bare m-HfO2(-111) surface, Hf atom (bonded to 4 Cl, and to 2 O of the surface) of intact adsorbed HfCl4, adsorbate coverage of 0.76 per nm² by HSE06 ΔSCF on r2SCAN+rVV10 geometries (remark: its lab check passed, but had no case like this; partly dissociated, with a bond stretched by over 18%; less sure for a transition metal in a compound) → Hf 4f7/2 binding energy shift relative to the substrate peak 0.81 eV